At the PBEsol level, Li2CdSiS3Te (Cm) shows a cell volume per atom of 22.2 Å³/atom.

At the TASK level, ZrSn2S3Se3 (P3m1) shows a calculated E$_{g}$ of 1.19 eV.

According to PBEsol, CaAl$_{2}$As$_{2}$ (R$\bar{3}$m, #166) has a c$_{44}$ of 37.31 GPa, a Poisson's ratio (Hill) of 0.237, a polycrystalline longitudinal sound velocity of 5.701 km s⁻¹, a transverse elastic wave velocity in the polycrystal of 3.348 km s⁻¹ and a Debye temperature from elastic constants of 388.5 K.

At the r²SCAN level, K$_{2}$ZrTeO$_{6}$ (Fm$\bar{3}$m, #225) shows a cell volume per atom of 13.0 Å³/atom.